Simulation summary

GGA-PBE predicts that tetragonal Au4 Ca1 Ga4 U1 (space group P4mm, #99) has a magnetic moment of 0.00 μB/atom.

r2SCAN+rVV10 gives orthorhombic Cd1 Cl6 Pb2 (space group Pmc21, #26) a magnetic moment of 0.00 μB/atom.

r²SCAN predicts that rhombohedral Hg1 In1 (space group R-3m, #166) has a magnetic moment of 0.00 μB/atom.

r²SCAN gives hexagonal C1 P1 U2 (space group P63/mmc, #194) a magnetic moment of 0.00 μB/atom.